{"compound": "LiIn2GaSb2Te2", "space_group": "P-4m2", "method": "r2SCAN+rVV10", "bulk modulus [GPa]": 37}
{"compound": "pyrite-type NiAs2", "space_group": "Pa-3", "method": "DFT-LDA", "bulk modulus [GPa]": 144}
{"compound": "Cs2 O4 Pb1 Zn1", "space_group": "Pc", "method": "r²SCAN", "bulk modulus [GPa]": 49}
{"compound": "Mg1 Ni1 O6 Y2", "space_group": "R-3", "method": "r2SCAN+U", "bulk modulus [GPa]": 164}